At the r²SCAN on HSE06 geometries level, the Cu_{i}-N_{O} complex in alpha-quartz SiO2 (P3_221, No. 154) (charge +2, spin 1, about C1 symmetry, nucleus: Cu with 1 N at 1.85 Å and 2 O at 1.91 to 2.21 Å, part of the defect, 1.85 Å from the atom with the most spin) (remark: transition-metal guests' couplings missed their lab check; much of the isotropic part may be the PAW potential's error; the orbital term is left out, and may be large) shows a copper-63 isotropic hyperfine parameter of 300 MHz. According to PBE0-D3(BJ)//ωB97X-D3(BJ), the gas-phase dissociative electron attachment e⁻ + AlCl2(dmae) → AlCl(dmae)⁻ + Cl (dmae: 2-dimethylaminoethoxo) (remark: not checked against measurements) has a thermochemical onset at 0 K of 4.33 eV.